crystal & space group & system & theory & remark & result \\
\hline
Cu & Fm-3m, cubic & $\mathrm{Sb_{Cu}}$ defect & LAK + defect scattering theory & - & Δρ$_{0}$/c in the dilute limit 5.19 μΩ cm per at.% \\
amorphous In-Ga-Zn oxide (In:Ga:Zn = 3:1:2) & - & O atom (bonded to 2 In, 1 Ga and 1 Zn; 3.26 Å from the defect) at interstitial H (charge -1; as H on metal; nearest metals In at 1.8 Å, In at 2.0 Å, In at 2.8 Å, In at 3.0 Å and In at 3.4 Å) & HSE06 on r2SCAN geometries & such values missed their lab check; a learned potential made the glass; usually not the lowest form at this charge; includes a lasting rearrangement of the glass & ¹⁷O quadrupole coupling constant (C_Q) 2.41 MHz \\
amorphous InGaZnO4 of low density (5.53 g/cm³) & - & Zn atom (bonded to 4 O; 2.36 Å from the defect) at an O vacancy holding two H (charge +2; as one H on metal and a hydroxyl; the missing O was bonded to 1 Ga and 2 Zn; nearest metals Ga at 2.1 Å, Zn at 2.2 Å, Zn at 2.5 Å, Zn at 3.3 Å and Ga at 3.9 Å) & HSE06 on r2SCAN geometries & such values missed their lab check; a learned potential made the glass & ⁶⁷Zn quadrupole coupling constant (C_Q) 10.9 MHz \\
Σ15 (5-12)[11-2] symmetric tilt grain boundary in fluorite NiSi2 & - & - & r2SCAN + Landauer transport & this method missed its lab check on pure metals' clean boundaries & RA 3.58 fΩ m²; 1 − T̄ (T̄ = mean electron transmission probability) 65.7 %; area-normalised Landauer conductance, G/A 0.1838 ×10¹⁵ S/m² \\
Hf$_{2}$Si$_{2}$O$_{5}$N$_{2}$ glass & - & reaction Hf-O + H2O → Hf-OH + H-O of one molecule with one Hf-O bond, one representative bond, d(Hf–O) = 2.11 Å, attacked Hf bound to 4 O + 2 N, leaving O to 1 Si + 2 Hf, angles to the bond at O = 97°, 100° & r2SCAN+rVV10 & not checked against measurements; a learned potential made the glass; other bonds change too; the search is unsure in glasses with a metal & energy of the unreacted molecule adjacent to the bond vs. the isolated molecule and guest-free glass -0.66 eV \\
bare Mo(110) & - & surface Mo atom (bonded to H and 10 Mo, and to Si of the adsorbate; level with the adsorbate-free surface's top heavy atom; one of 2 alike) beside the adsorbed product of the step SiH2Cl2 → SiH2Cl* + Cl*, coverage 0.89 per nm² & r2SCAN ΔSCF on r2SCAN+rVV10 geometries & its lab check passed, but had no case like this; the product may have lower forms & binding energy E$_{b}$ of the molybdenum 3d5/2 level with respect to the Fermi energy after calibration to one experimental line 227.68 eV; Mo 3d5/2 relative binding energy (substrate line set to zero) -0.21 eV; Mo 3d5/2 XPS shift due to initial-state effects, measured from the substrate's own peak -0.18 eV; final-state relaxation term in BE(Mo 3d5/2) − BE(substrate Mo 3d5/2) -0.03 eV \\
diamond cubic Si & Fd-3m, cubic & ($\mathrm{Vac_{Si}}$–$\mathrm{H_{i}}$) defect complex, +1 charge state, C_3v configuration & DFT-r2SCAN & - & bond length r(H–Si) at the defect centre (64-site cell, one-point Brillouin-zone sampling) 1.487 Å; net μ$_{spin}$ 0 Bohr magnetons \\
amorphous HfO$_{2}$ surface bearing 6.7 OH groups per nm² & - & HfCl4 adsorbed on a full inhibitor layer of trimethoxy(phenyl)silane (bound by SiPh(OMe)3 + H* → SiC8H11O2* + CH4O; 2.5 per nm²), less one molecule per cell,, A = 1.19 nm² per cell & transition-state theory on rev-vdW-DF2//r2SCAN+rVV10 & not checked against measurements; one patch of a glass that a learned potential made; the reference layer relaxed to a lower form; with estimated vibrations & Arrhenius activation energy of molecular desorption at 250 °C 2.13 eV; log10 of the molecular desorption rate constant in s⁻¹ at 150 °C -7.0; log10 of the molecular desorption rate constant in s⁻¹ at 250 °C -2.2; log10 of the molecular desorption rate constant in s⁻¹ at 350 °C 1.1 \\
gas-phase electron-impact dissociative ionization e + OsOCl$_{2}$ → OsOCl⁺ + Cl + 2e & - & - & PBE0-D3(BJ)//ωB97X-D3(BJ) & not checked against measurements; includes a large, rough spin-orbit shift; a ground state's spin is unsure & reaction threshold energy from thermochemistry at 0 K 13.07 eV \\
Σ5 (310)[001] symmetric tilt coincidence-site-lattice boundary in CsCl-type NiAl with Al occupying the Ni site & - & antisite areal density 1/0.78 nm⁻² & DFT-r2SCAN & not checked against measurements & segregation energy at the most stable site, relative to a substitutional site in bulk NiAl (negative = favorable segregation) -0.93 eV \\
gas-phase dissociative electron attachment e⁻ + SiMe3(vinyl) → SiMe3⁻ + C2H3 & - & - & B2GP-PLYP-D3(BJ)//ωB97X-D3(BJ) & not checked against measurements & reaction threshold energy from thermochemistry at 0 K 3.49 eV \\
bare, unpassivated (-111) surface of the monoclinic polymorph of ZrO$_{2}$ & - & surface Zr atom (bonded to 6 O and H; 0.8 Å below the adsorbate-free surface's top heavy atom; one of 2 alike) beside reacted trisilylamine (split into SiH3 (on O) and H6NSi2 (on Zr)), adsorbate coverage of 0.75 per nm² & HSE06 ΔSCF on r2SCAN+rVV10 geometries & its lab check passed, but had no case like this; other products may be lower; less sure for a transition metal in a compound & Zr 3d5/2 relative binding energy (substrate line set to zero) -0.14 eV \\
polar orthorhombic (Pca21) ZrO2 with Cd on 6.25% of the cation sites and compensating vacancies on 3.12% of the O sites & - & stress-free, one quasi-random Zr30Cd2O62 cell, uniform polarization reversal with the polar and spacer layers swapping roles & DFT-r2SCAN & the same calculation in r2SCAN+rVV10 missed its lab check; real films switch at far lower fields & ideal coercive field from the steepest point of the switching energy profile, forward 8.1 MV/cm; E$_{c}$ (intrinsic, max. path slope, backward) 3.1 MV/cm \\
B$_{4}$C & Cm, monoclinic & $\mathrm{Si_{i}}$ defect & r2SCAN with HSE06 band edges & a lower state may be missing; the guest may have taken a host atom's site & zero-phonon line energy E$_{ZPL}$ for capture of a hole by the defect with charge -1 2.21 eV; d$_{FC}$ (hole capture, initial charge state -1) 0.38 eV; free-to-bound emission linewidth at 300 K (hole capture in charge state -1) 0.43 eV \\
the gas-phase dissociative ionization e⁻ + InFBr → InF⁺ + Br + 2 e⁻ & - & - & ωB97M-V//ωB97X-D3(BJ) & not checked against measurements & reaction threshold energy from thermochemistry at 0 K 11.20 eV \\
O dangling bond (backed by one Si) with added H near the interface of SiO2 on Si(001) & - & within non-crystalline SiO$_{2}$, 4.0 Å from interface no. 1 & DFT-HSE06 & one site in one model & spin-only total magnetic moment of the supercell, charge state 0 0.00 Bohr magnetons \\